We ran MS2 on SrCaGaTaO6 in I-4 (remark: doubtful: it includes the strain energy of another functional's geometry) and found that its mixing energy relative to Sr2GaTaO6 and Ca2GaTaO6 in the I4/m structure is 4.894 meV atom⁻¹. We ran r2SCAN on Hg_Ga in InCuGa2O4 in P-6m2 (1 in every 8 substituted) (remark: doubtful: it includes the strain energy of another functional's geometry) and found that its substitution energy E_sub is 6.11 eV. We ran r2SCAN on Y3AlN4 in R-3m and found that its V/N is 13.1 Å³/atom. When Ga_Al in Co2AlSi2 in P-3m1 (1 in every 6 substituted) is calculated with PBE, the lattice parameter a is 3.931 angstrom, the unit cell dimension c is 4.631 angstrom, the ⟨d⟩ from the doped site to its 6 NNs is 2.389 angstrom and the relative change in mean atomic volume is 0.205 %.